Simulation summary

| formula | space group | case | functional | workfunction [eV] |
|---|---|---|---|---|
| V6TcRu (104) | I4/mmm | - | r2SCAN | 3.94 |
| LuHf2Os6 (10-17) | R-3m | - | r2SCAN | 4.31 |
| ScGa2 (001) | Imma | - | r2SCAN | 3.26 |
| ZrIn (111) | Cmcm | - | PBEsol | 4.27 |
| Mn4Rh6O19 | P-1 | (01-1) surface | r2SCAN | 5.94 |
| B82-Zr2Al (10-10) | - | - | r2SCAN | 3.52 |
| PtSi2 (101) | Cmce | - | r2SCAN | 4.84 |
| TiNb2S6 | P63/mcm | (0001) surface | vdW-DF3-opt2 | 6.31 |
| Hf2TiW3 (11-20) | P63/mmc | - | r2SCAN | 3.75 |
| Nb10O23 (001) | P-1 | - | r2SCAN | 3.26 |
| UCo2B2 (110) | I4/mmm | no spin | PBEsol | 4.16 |
| ditantalum silicide (001) | I4/mcm | - | r2SCAN | 4.55 |
| HfZr2Ni2 | P4/mbm | (310) surface, no spin | r2SCAN | 3.87 |
| LaWB4 | Pbam | (010) surface | r2SCAN | 3.37 |
| chromium aluminium carbide MAX phase (10-10) | - | - | r2SCAN | 4.45 |
| BaNiP (310) | Cmce | no spin | r2SCAN | 1.87 |
| V5B6 (101) | Cmmm | - | r2SCAN | 4.66 |
| Au2Al3Bi (0001) | P-3m1 | - | r2SCAN | 3.97 |
| W26C27 (11-20) | P-6m2 | - | r2SCAN | 5.08 |
| CoSn-type PtTl (10-12) | - | - | r2SCAN | 4.23 |
| MgPt4P (001) | P4/mmm | - | r2SCAN | 4.70 |
| La3CAs (001) | Pnma | - | r2SCAN | 2.63 |
| Nb4CoGa | P4/mcc | (211) surface, no spin | r2SCAN | 4.34 |
| Ti3Zn2N2 (0001) | P-3m1 | - | r2SCAN | 4.43 |